First-principles data

DFT-r2SCAN gives a Br dopant on a B site in Nb$_{3}$B$_{2}$ [No. 127] (1 in 12) a lattice parameter a of 6.268 angstrom, a c-axis lattice parameter of 3.335 angstrom, an average distance from the dopant site to its nearest neighbor of 2.391 angstrom and a relative change in mean atomic volume of 3.195 %.

DFT-PBEsol gives Co6BSn2 [Fm-3m] a single-crystal elastic constant C44 of 119.4 GPa, a largest local magnetic moment (spin contribution) of 0.108 μB, a Hill-averaged Poisson ratio of 0.272, a longitudinal sound velocity v$_{l}$ (polycrystalline) of 5.960 km s⁻¹, a transverse acoustic velocity v$_{T}$ in polycrystalline form of 3.335 km s⁻¹ and a Debye temperature from elastic wave velocities of 490.4 K.

OFR2 predicts that a Ge dopant on a Si site in Ir$_{2}$Si [No. 62] (1 in 8) (remark: doubtful: it includes the strain energy of another functional's geometry) has an energy of substitution of 1.13 eV.

r2SCAN+D3(BJ) gives a Br dopant on an I site in SbSI [No. 12] (1 in 12) an energy of substitution of -0.29 eV.

DFT-PBEsol gives the (10-10) surface of CaAg4ZnGa2 [R-3m] (5.1 Å film) an average distance from each atom to its closest neighbor of 2.678 angstrom, a geometric slab thickness excluding atomic radii of 4.077 angstrom and a shortest nearest-neighbor distance of 2.573 angstrom.

DFT-r2SCAN gives neutral C at an interstitial site in Ti$_{3}$GeN [No. 63] (30-atom cell, from the pure elements) an E$_{f}$ of 1.65 eV.

When LiNbO3 (R3c) is measured, the shear modulus is 68 GPa, the Young's modulus is 170 GPa, the C11 is 203 GPa (single crystal), the C12 is 54.72 GPa (single crystal, 299 K), the C13 is 75 GPa (single crystal) and the C33 is 241.3 GPa (single crystal, congruent composition). DFT-PBEsol predicts that ferroelectric LiNbO$_{3}$ has a Hill-averaged shear modulus G$_{H}$ of 67.10 GPa, a Young's modulus E in the Hill approximation of 168.8 GPa, a single-crystal elastic constant C11 of 202.2 GPa, a single-crystal elastic constant C12 of 61.04 GPa, a single-crystal elastic constant C13 of 71.59 GPa and a single-crystal elastic constant C33 of 237.3 GPa.

DFT-r2SCAN predicts that a neutral vacant B site in HZn$_{2}$BO$_{4}$ [No. 4] (32-atom cell) has a mean outward displacement of first-shell atoms from the defect site of -0.159 angstrom and a maximum host-atom displacement Δr$_{max}$ of 0.683 angstrom.